Compound & Theory & Remark & Total net Bader charge summed over the adsorbate atoms [e] & Work function change upon adsorption at one adsorbate per 1.02 nm² [eV] & Maximum harmonic vibrational wavenumber of the adsorbate [cm^-1] \\
\hline
AlCl3F on Al/Ir-terminated IrAl(110) & rev-vdW-DF2 & some starts fell apart, so it may be short-lived & -0.69 & 0.20 & 642 \\